Calculated properties

crystal  case  theory  remark  result
bare (110)-oriented GaAs substrate  etch step (*AsCl)(*Cl)GaCl2 → the surface without it + GaCl3(g) (GaCl3 leaving; once the site has reacted with 3 Cl2), 1.35 nm² surface cell  RPBE//r²SCAN+rVV10  not checked against measurements  reaction energy E_rxn with the separated products as the final state -0.15 eV
elementary step PH₂* + * → PH* + H* on Rh(100)  -  rev-vdW-DF2  not checked against measurements  reaction energy relative to isolated adsorbed species, without coadsorbate interactions -1.47 eV
Si₀.₅Ge₀.₅(100)-(2×1):H (one H per dimer atom)  etch step H(g) → H (on the site's neighbour Si), with none of the surface's bonds parted (the first reaction of H• near the Si-Si back bond of (*Si)2SiH2; once the site has reacted with 1 H2), near the site: one Si that starts bonded to Si at 2.35, Si at 2.36, Si at 2.39 and Ge at 2.41 Å, 1.22 nm² cell  HSE06-D3(BJ)//r²SCAN+rVV10 with a ωB97M-V cluster correction  not checked against measurements; one random arrangement of the alloy  ΔE (separated reactants → product) -0.59 eV
*H₂O → *OH + *H on PF₃*-precovered Ir(111), 2.9 PF₃* nm⁻²  surface cell area 1.03 nm²  r²SCAN+rVV10//rev-vdW-DF2  not checked against measurements  reaction energy relative to isolated adsorbed species, without coadsorbate interactions 0.18 eV
amorphous Si₄₀O₇₀ cell representing SiOₓ at x = 1.75  reaction Si-O + H2 → Si-H + H-O of one molecule with one Si-O bond, at a typical bond of length 1.63 Å, where the Si under attack has 3 O and 1 Si neighbors and the departing O has 2 Si, at 144° to the bond  r²SCAN+rVV10  this method missed its lab check on reaction energies; the glass is a bond-switching model  energy of reaction from the separated gas molecule and glass, negative when energetically favored 1.60 eV
amorphous InGaZnO4  reaction In-O + HF → In-F + H-O of one molecule with one In-O bond, at one 2.15 Å bond picked as typical, with the attacked In bonded to 5 O, and the leaving O to 1 Ga, 1 Zn and 2 In at angles of 105°, 106° and 120° to the bond  r²SCAN+rVV10  this method missed its lab check on reaction energies; a learned potential made the glass; other bonds change too; the search is unsure in glasses with a metal; the molecule falls apart with no barrier; the attacked bond doesn't fully break  energy of reaction from the separated gas molecule and glass, negative when energetically favored 0.01 eV
reaction Al(C2H5)2(Cp)* → Al(C2H5)(Cp)* + C2H5* on Al/Cu-terminated η2-CuAl(001) (axes b < c < a)  -  RPBE//rev-vdW-DF2  this method puts whole depositions too far uphill; an adsorbate's ring lies on the surface, and has nearly left its metal  reaction energy relative to isolated adsorbed species, without coadsorbate interactions -0.45 eV
In₂O₃ in non-crystalline form  reaction In-O + HBr → In-Br + H-O of one molecule with one In-O bond, mean of representative bonds, n = 3  r²SCAN+rVV10  this method missed its lab check on reaction energies; a learned potential made the glass; the search is unsure in glasses with a metal; many such bonds gave no path; at some sites the attacked bond doesn't fully break; at some sites the energy may include a settling of the glass; at some sites the gap nearly closes, so one determinant may be unreliable  energy of reaction from the separated gas molecule and glass, negative when energetically favored 1.37 eV
Si(001)-(2×1), bare except at the reaction site  reaction GeCl3* → GeCl2* + Cl* (decomposition of an adsorbed fragment; the group's Cl moves to a surface Si atom that is two bonds from its site, and its Ge atom bonds to a surface Si atom that is two bonds from its site) at the two atoms of one dimer (Si-GeCl3 and Si-Cl), 2.36 nm² surface cell  rev-vdW-DF2//r²SCAN+rVV10  not checked against measurements; the surface rearranged as it relaxed  ΔE_rxn, product at the best site found -1.15 eV
LaAlO₃ in non-crystalline form  reaction Al-O + H2O → Al-OH + H-O of one molecule with one Al-O bond, for cleavage of one typical 1.73 Å bond between the Al under attack (bound to 4 O) and the departing O (bound to 2 Al and 2 La, at 84°, 118° and 131° to that bond)  rev-vdW-DF2 on r²SCAN+rVV10 geometries  the same calculation in r2SCAN+rVV10 missed its lab check on reaction energies; a learned potential made the glass; other bonds change too; the search is unsure in glasses with a metal; the attacked bond doesn't fully break  energy of reaction from the separated gas molecule and glass, negative when energetically favored 1.00 eV
reaction Al(hfac)I* → Al(hfac)* + I* on Al/Cu-terminated θ-CuAl2(101)  hfac: hexafluoroacetylacetonate  rev-vdW-DF2  this method puts whole depositions too far uphill  reaction energy relative to isolated adsorbed species, without coadsorbate interactions 0.13 eV
W(CH₃)Cl₅* fragmentation step giving WCl₅* + CH₃* on an W(110) slab  -  rev-vdW-DF2  this method puts whole depositions too far uphill  reaction energy relative to isolated adsorbed species, without coadsorbate interactions -3.31 eV